Calculated properties

Within transition-state theory on r2SCAN+rVV10, RuO4 adsorbed on a full inhibitor layer of butyltrihydroxysilane (bound by Si(nBu)(OH)3 + H* → SiC4H11O2* + H2O; 2.8 per nm²) on amorphous SiO2 with 4.1 OH per nm² (1.45 nm² cell, gas at 10 Pa) (remark: not checked against measurements; one patch of a glass that a learned potential made; the slab has a lower form; with estimated vibrations) is found to have a log10 of the equilibrium fractional coverage by the intact molecule, ignoring reactions (250 °C) of -7.7.
Tricarbonyl(trimethylenemethane)ruthenium adsorbed on a full inhibitor layer of butyltrihydroxysilane (bound by Si(nBu)(OH)3 + NH2* → SiC4H11O3* + NH3; 3.4 per nm²), less one molecule per cell, on amorphous Si$_{3}$N$_{4}$ surface with 4.3 NH$_{2}$ nm⁻² and 4.3 NH nm⁻² (1.16 nm² supercell, gas pressure 10 Pa) was studied in transition-state theory on r2SCAN+rVV10 (remark: not checked against measurements; one patch of a glass that a learned potential made; the reference layer relaxed to a lower form; the slab has a lower form; with estimated vibrations), where its log10 of the equilibrium fractional coverage by the intact molecule, ignoring reactions (250 °C) equals -7.4.
Within transition-state theory on HSE06-D3(BJ)//r2SCAN+rVV10, Mo(CO)6 adsorbed on a full inhibitor layer of methanethiol (bound by MeSH + OH* → CH3S* + H2O; 4.5 per nm²), less one molecule per cell, on amorphous Al$_{2}$O$_{3}$ surface bearing 7.2 OH groups per nm² (1.11 nm² supercell, gas pressure 10 Pa) (remark: not checked against measurements; one patch of a glass that a learned potential made; the slab has a lower form; with estimated vibrations) is found to have a log10 of the equilibrium fractional coverage by the intact molecule, ignoring reactions (250 °C) of -5.3.
Within transition-state theory on rev-vdW-DF2//r2SCAN+rVV10, RuO4 adsorbed on a full inhibitor layer of trimethoxy(propyl)silane (bound by Si(nPr)(OMe)3 → SiC6H15O3* + ½ H2; 1.9 per nm²) on clean (0001) surface of ruthenium (1.57 nm² supercell, gas pressure 10 Pa) (remark: not checked against measurements; its electronic state is in doubt; with estimated vibrations) is found to have a log10 of the equilibrium fractional coverage by the intact molecule, ignoring reactions (250 °C) of 0.0.
Within transition-state theory on rev-vdW-DF2//r2SCAN+rVV10, (cyclopentadienyl)tris(dimethylamido)hafnium adsorbed on a full inhibitor layer of hexanethiol (bound by HexSH → C6H13S* + ½ H2; 6.1 per nm²) on clean (110) surface of tungsten (1.48 nm² supercell, gas pressure 10 Pa) (remark: not checked against measurements; with estimated vibrations) is found to have a log10 of the equilibrium fractional coverage by the intact molecule, ignoring reactions (250 °C) of -12.9.
Within transition-state theory on r2SCAN+rVV10, dimethylbis(methylcyclopentadienyl)hafnium adsorbed on a full inhibitor layer of acetic acid (bound by AcOH + OH* → C2H3O2* + H2O; 6.7 per nm²), less one molecule per cell, on amorphous HfO2 with 6.7 OH per nm² (1.19 nm² cell, gas at 10 Pa) (remark: not checked against measurements; one patch of a glass that a learned potential made; with estimated vibrations) is found to have a log10 of the equilibrium fractional coverage by the intact molecule, ignoring reactions (250 °C) of -7.6.
Bis(ethylcyclopentadienyl)ruthenium adsorbed on a full inhibitor layer of butylphosphonic acid (bound by BuPO3H2 → PC4H10O3* + ½ H2; 5.6 per nm²), less one molecule per cell, on bare TiN(100) (1.78 nm² cell, gas at 10 Pa) was studied in transition-state theory on rev-vdW-DF2//r2SCAN+rVV10 (remark: not checked against measurements; with estimated vibrations), where its log10 of the equilibrium fractional coverage by the intact molecule, ignoring reactions (250 °C) equals -10.0.
MoOCl4 adsorbed on a full inhibitor layer of 3-hexyne (bound by hexyne → C6H9* + ½ H2; 3.3 per nm²) on clean (110) surface of molybdenum (1.54 nm² supercell, gas pressure 10 Pa) was studied in transition-state theory on optB88-vdW//r2SCAN+rVV10 (remark: not checked against measurements; the adsorbed precursor is ionized, so this holds only at about one per cell; with estimated vibrations), where its log10 of the equilibrium fractional coverage by the intact molecule, ignoring reactions (400 °C) equals -0.3.
Bis(ethylcyclopentadienyl)ruthenium adsorbed on a full inhibitor layer of acetic acid (bound by AcOH → C2H3O2* + ½ H2; 6.7 per nm²), less one molecule per cell, on clean (111) surface of copper (1.48 nm² supercell, gas pressure 10 Pa) was studied in transition-state theory on r2SCAN+rVV10 (remark: not checked against measurements; with estimated vibrations), where its log10 of the equilibrium fractional coverage by the intact molecule, ignoring reactions (250 °C) equals -8.1.
Within transition-state theory on optB88-vdW//r2SCAN+rVV10, bis(ethylcyclopentadienyl)ruthenium adsorbed on a full inhibitor layer of aniline (bound by aniline + OH* → C6H6N* + H2O; 3.6 per nm²), less one molecule per cell, on OH-terminated wz-CoO(0001), 5.7 bridge-bonded OH per nm², a model for cobalt's native oxide (1.40 nm² supercell, gas pressure 10 Pa) (remark: not checked against measurements; the reference layer relaxed to a lower form; this method nearly closes the oxide's gap; with estimated vibrations) is found to have a log10 of the equilibrium fractional coverage by the intact molecule, ignoring reactions (250 °C) of -2.0.
H2 adsorbed on a full inhibitor layer of acetylacetone (enol) (bound by Hacac + OH* → C5H7O2* + H2O; 2.0 per nm²) on amorphous TiO$_{2}$ surface bearing 4.1 OH groups per nm² (1.46 nm² supercell, gas pressure 10 Pa) was studied in transition-state theory on HSE06-D3(BJ)//r2SCAN+rVV10 (remark: r2SCAN+rVV10 missed its lab check on layers' densities and losses; one patch of a glass that a learned potential made), where its log10 of the equilibrium fractional coverage by the intact molecule, ignoring reactions (250 °C) equals -7.6.